We ran r²SCAN on a Ga atom (bonded to 4 O; 3.23 Å from the defect) at an O vacancy (charge +2; the missing O was bonded to 3 In; nearest metals In at 2.3 Å, In at 2.5 Å, In at 2.7 Å, Ga at 3.2 Å and Ga at 3.6 Å) in low-density amorphous structure of InGaZnO4 at 4.75 grams per cubic centimetre (remark: not checked against measurements; a learned potential made the glass; without the cell's charged background, about 0.2 eV higher per unit of positive charge; with the core hole its sign may differ) and found that its initial-state gallium 1s core-electron binding energy minus its mean value in the film without defects is 0.10 eV and its initial-state chemical shift of the Ga 1s XPS binding energy from the same atom's defect-free value is 0.03 eV.